Q: What does r2SCAN with semicore states give for an O atom (bonded to 3 In at 2.11 to 2.14 Å) in amorphous indium gallium zinc oxide with an atomic ratio of In:Ga:Zn = 5:1:3 (quenched, defect-free, sample ID 2) (remark: such values missed their lab check; a learned potential made the glass)?
A: The oxygen-17 quadrupolar coupling C_Q is 4.66 MHz.

Q: What does ωB97M-V without VV10//ωB97X-D3(BJ) give for gaseous TaCl2 (name: tantalum dichloride) (remark: not checked against measurements; a ground state's spin is unsure)?
A: The isotropic static electronic polarizability is 11.2 Å3.

Task: estimate the RPBE result for interstitial C at the coincidence interface of Pnma NiSi(010) with Ta-terminated WC-type TaN(0001) (solute coverage 1 atom per 1.42 nm², 5:19 coincidence cell, 7.4° rotation, TaN strained 3.5% and -3%) (remark: not checked against measurements; an idealized interface, with no sites tried inside the TaN).
Answer: lowest segregation energy relative to an interstitial site in bulk NiSi (negative = favored) -2.28 eV

Task: estimate the HSE06+rVV10 on r2SCAN+rVV10 geometries result for one K atom on free-standing monolayer h-BN with a four-atom hole (one B and its three neighbours) (where it lands, in a periodic sheet of 68 atoms).
Answer: E_HOMO − E_vac (atom side) -2.22 eV and absolute LUMO level on the vacuum scale, atom side -1.53 eV

Task: estimate the r2SCAN-D4//ωB97X-D3(BJ) result for the GeH2F + F⁺ + 2e⁻ channel in the electron ionization of gas-phase GeH2F2 (remark: not checked against measurements).
Answer: thermodynamic threshold energy at 0 K 22.97 eV

Q: What does HSE06-D3(BJ)//r2SCAN+rVV10 give for the reaction Si-H* + SiHCl3 → Si-SiCl3* + H2 on hydrogen-terminated silicon (110) surface with one H atom on each topmost Si (in-plane cell area 1.25 nm²) (remark: not checked against measurements)?
A: The final-state energy with products adsorbed, relative to reactants at infinite separation is -0.29 eV, the reaction energy to the fully separated products, referenced to the separated reactants is -0.22 eV and the gaseous product desorption energy is 0.07 eV.

Task: estimate the r2SCAN+rVV10 result for HCOOH adsorbed on Ru(0001)-(2×2)-O with 0.25 ML O in hcp hollows (adsorbed without dissociation, 0.99/nm²).
Answer: adsorbate charge state from Bader charge analysis (net charge, electron gain negative) 0.02 e and ΔΦ -0.61 eV

Q: What does RPBE ΔSCF on r2SCAN+rVV10 geometries give for a surface O atom (bonded to Ir, and to Mo of the adsorbate; 0.8 Å above the adsorbate-free surface's top heavy atom) beside intact adsorbed MoO2Cl2 on Ir(111), with a quarter layer of O in fcc hollows (2×2) (coverage 0.98 per nm²) (remark: its lab check passed, but had no case like this; a bond of the surface opens)?
A: The E_B(O 1s) (E_F = 0, calibrated to one experimental line) is 529.84 eV.

Task: estimate the r2SCAN+rVV10//rev-vdW-DF2 result for NH2 adsorbed on the Mo (321) facet (remark: the same calculation in rev-vdW-DF2 missed its lab check).
Answer: formation energy w.r.t. NH3(g) + H2(g) -1.87 eV

Q: What does DLPNO-CCSD(T)/CBS//B3LYP-D4 plus ωB97M-V/SMD solvation give for the aqueous cleavage of the Si-C bond of SiF3-CH3 (a cluster model of a low-k organosilicate) by water (1 further explicit water, in pure water, associative path) (remark: this method missed its lab check; a lower path may exist)?
A: The Gibbs free energy barrier at 25 °C (largest rise from the reactants or any preceding minimum) is 197.7 kJ/mol and the base-10 logarithm of the per-bond Eyring rate (s⁻¹) in neat water at 25 °C is -21.8.

Task: estimate the DFT-HSE06 result for a vacancy–magnesium defect pair (Vac_{O}–Mg_{Zr}) in monoclinic zirconium(IV) oxide (minimum-energy configuration at every charge state) (remark: the supercell may bias an open shell's anisotropy; not checked against measurements).
Answer: biaxial strain coefficient of the formation energy ((001) plane, tensile strain positive) in charge state -1, Fermi energy at the valence-band maximum -17 meV/% and dE^f/dε under [100] uniaxial tension, charge state -1, E_F = E_V -41 meV/%

Q: What does r2SCAN+rVV10 give for the reaction MoCl5 → MoCl4* + Cl* at a full inhibitor layer of 1,2-ethanedithiol (bound by ethanedithiol → C2H4* + 2 S* + H2; 2.0 per nm²) on bare W(110) (1.48 nm² cell) (remark: not checked against measurements; the inhibitors move aside, over an unknown barrier)?
A: The final-state energy with products adsorbed, relative to reactants at infinite separation is -3.04 eV.